[DFT (PBEsol)] Ca3Ni2Ga3 in P-1, neutral Ga-on-Ni antisite, 32-atom cell: density of states within about 0.4 eV of the Fermi level = 0.527 states/eV per atom
[r2SCAN meta-GGA] indium gallium aluminum arsenide In3Ga3AlAs7 in P1, point defect Al_As (q = 0) (site 5 of 7), 28-atom simulation cell: mean outward shift of the defect site's first shell of neighbours = 0.024 Å, largest shift of a host atom = 0.084 Å
[DFT-LDA] cesium palladium sulfide Cs2PdS2 in Immm, (010)-oriented surface, film thickness 7.4 Å: surface energy = 0.57 J/m²
[r²SCAN+D3(BJ)] tantalum molybdenum selenide TaMo4Se10 in P1, point defect Sb_Mo (site 3 of 4), 1 in every 8 substituted (remark: doubtful: it includes the strain energy of another functional's geometry): substitution energy = 3.58 eV
[r2SCAN meta-GGA] MgCdZn2O4 in I-4m2, (100) surface, 11.1 Å film: surface energy = 0.71 J/m²
[r2SCAN meta-GGA] In4AlP4As in I-4m2, Si substituting for Al, 1 in 5: calculated widest gap near the Fermi level = 1.061 eV, calculated gap between filled and empty levels = 0.000 eV
[DFT (PBEsol)] β-W, point defect Ta_W (12-fold site), 1 in every 32 substituted: density of states within about 0.4 eV of the Fermi level = 0.434 states/eV per atom
[SCAN+rVV10] intermetallic Ti3Ru2Fe in P4/mmm, point defect Mn_Ru, 12.5% Mn doping (remark: doubtful: the average over energy may be far from the value at the Fermi level itself, and can even change the other way): density of states within about 0.4 eV of the Fermi level = 0.253 states/eV per atom
[r2SCAN meta-GGA] hexagonal TaSi2: lattice constant a = 4.779 Å, lattice constant c = 6.555 Å, density = 9.110 g/cm³, mean distance to the nearest neighbour = 2.566 Å, mean distance from Si to its 14 nearest neighbours = 2.844 Å [measured: a = 4.784, c = 6.57 Å (C40, single crystal, single-crystal X-ray diffraction), density = 9.1 g/cm³ (ceramic, 298 K)]
[GAM] Ga3InN2Sb2 in C2, point defect Zn_In, 1 in every 4 substituted: substitution energy = 0.24 eV
[HLE17] lutetium aluminum oxide LuAlO3 in Imma, point defect Li_i (q = 0), 40-atom simulation cell: net spin moment of the cell = 1 μB, largest spin moment on one atom = 0.563 μB
[r2SCAN meta-GGA] RhAsS in P213: formation energy = -0.75 eV per atom